Calculated properties

When the recoil ejection of Zn from the surface of HF-modified (3.4 nm⁻²) reconstructed a-InGaZnO4 surface with OH (out-of-plane outward kick to Zn, surface bonds 3 Zn-O and 1 Zn-F, 1.29 Å below the highest atom, 1.16 nm² cell, T 0 K) is calculated with r2SCAN molecular dynamics (remark: not checked against measurements; a learned potential made the glass), the outward kinetic energy left to the ZnF(OH) once it has escaped (estimated after a recoil of 11.97 eV) is 1.14 eV and the outward kinetic energy left to the ZnF(OH) once it has escaped (estimated after a recoil of 12.63 eV) is 0.93 eV.